| compound | system | method | distance from F to Be (the 3 nearest Be) [Å] | stretching force constant between F and Be (the 3 nearest Be) [eV/Å²] | distance from F to Be (the 4th nearest Be) [Å] | stretching force constant between F and Be (the 4th nearest Be) [eV/Å²] |
|---|---|---|---|---|---|---|
| wurtzite beryllium monoxide | F dopant on an O site, charge state +1 | HSE | 1.79 | -1.0 | 1.88 | -2.2 |